Q: What does r2SCAN+D3(BJ) give for Sr₅CaAg₄Zn₂ (C2/m)?
A: The formation energy is -0.2 eV atom⁻¹.